At the r2SCAN level, LaY2Pd9 (R-3m) shows a CIELAB lightness L* of 81, an a* of 0.00, a colour coordinate b* of 2 and a colour coordinate C* (CIELAB) of 2.
At the r2SCAN level, La6 Ru1 Zn2 (#38) shows a CIELAB lightness L* of 83, an a* of 1, a colour coordinate b* of 1 and a colour coordinate C* (CIELAB) of 2.
At the r2SCAN level, B2 Ir5 Sc2 Ta1 (#127) shows a CIELAB lightness L* of 77, an a* of 0.00, a colour coordinate b* of 1 and a colour coordinate C* (CIELAB) of 1.
According to r2SCAN, Al1 Pt1 Sr1 (#57) has a CIELAB lightness L* of 77, an a* of -4, a colour coordinate b* of -5 and a colour coordinate C* (CIELAB) of 6.
According to r2SCAN, Mn1 N3 Np2 (#71) has a CIELAB lightness L* of 66, an a* of 1, a colour coordinate b* of 1 and a colour coordinate C* (CIELAB) of 1.
According to r2SCAN, Co1 Fe1 Rh2 (#119) has a CIELAB lightness L* of 85, an a* of -1, a colour coordinate b* of 0.00 and a colour coordinate C* (CIELAB) of 1.
According to r2SCAN, YPd15In4 (P4/mmm) has a CIELAB lightness L* of 84, an a* of 1, a colour coordinate b* of 7 and a colour coordinate C* (CIELAB) of 7.
According to r2SCAN, P1 S1 Zr2 (#160) has a CIELAB lightness L* of 80, an a* of -2, a colour coordinate b* of 18 and a colour coordinate C* (CIELAB) of 19.
According to r2SCAN, Al2 Cu1 Zr1 (#123) has a CIELAB lightness L* of 72, an a* of 1, a colour coordinate b* of -3 and a colour coordinate C* (CIELAB) of 3.
According to r2SCAN, Al4 Ga3 Nb2 (#12) has a CIELAB lightness L* of 79, an a* of -1, a colour coordinate b* of -1 and a colour coordinate C* (CIELAB) of 1.
According to r2SCAN, Co3 Mg2 P1 (#166) has a CIELAB lightness L* of 82, an a* of 0.00, a colour coordinate b* of 7 and a colour coordinate C* (CIELAB) of 7.
At the r2SCAN level, Ag1 Ba2 In3 Mg4 (#115) shows a CIELAB lightness L* of 75, an a* of 8, a colour coordinate b* of -3 and a colour coordinate C* (CIELAB) of 8.
At the r2SCAN level, Al11 Pd1 Y1 (#12) shows a CIELAB lightness L* of 90, an a* of 1, a colour coordinate b* of 0.00 and a colour coordinate C* (CIELAB) of 1.
At the r2SCAN level, Ti4ZnSnN2 (P-6m2) shows a CIELAB lightness L* of 78, an a* of 1, a colour coordinate b* of 4 and a colour coordinate C* (CIELAB) of 4.
According to r2SCAN, Al2 Ga1 Pd8 (#71) has a CIELAB lightness L* of 83, an a* of -1, a colour coordinate b* of 2 and a colour coordinate C* (CIELAB) of 2.
According to r2SCAN, Pd1 Zn4 Zr5 (#123) has a CIELAB lightness L* of 80, an a* of -3, a colour coordinate b* of 5 and a colour coordinate C* (CIELAB) of 5.